Au3InGaSn in P2_1/m, No. 11, neutral gold vacancy defect (next to 3 Au, 3 Ga, 3 In and 1 Sn), 24-atom cell, μ_i = μ_i(pure element)
functional: optB86b-vdW
remark: doubtful: it includes the strain energy of another functional's geometry
formation energy E_f: 0.88 eV

ordered SnPtS0.5Se3.5 in Cm, No. 8, 2D slab, 2-layer
functional: HSE06
remark: doubtful
ionisation energy: 6.18 eV

Ag2In3 in P4/mbm, No. 127
functional: r2SCAN
a: 7.520 Å
unit-cell edge length c: 4.029 Å
density: 8.165 g/cm^3
average nearest-neighbour interatomic distance: 2.899 Å
separation of the closest pair of atoms: 2.843 Å

MnAsS4, substitutional silicon impurity at the arsenic site in a sheet, 1 out of 6
functional: BEEF-vdW
work function Φ: 5.90 eV

V4CrMn in P4/mmm, No. 123, (110) slab, 4.1 Å thin film
functional: PBEsol
D(E) averaged from about 0.2 eV below to about 0.2 eV above E_F: 1.658 states/eV per atom

Ba2V3O9 in P21, K substituting for Ba (10-fold site), 1 in 4
functional: r2SCAN+rVV10
remark: doubtful: it includes the strain energy of another functional's geometry
energy of substitution: 3.82 eV

Ni7GaP2 in I4/mmm, (100) surface, 5.4 Å film
functional: optPBE-vdW
work function Φ: 4.81 eV

Hf2WTiC4 in R3m, (11-20) surface, 7.9 Å film
functional: HSE06
remark: doubtful: it includes the strain energy of another functional's geometry
surface energy per unit area: 3.46 J m⁻²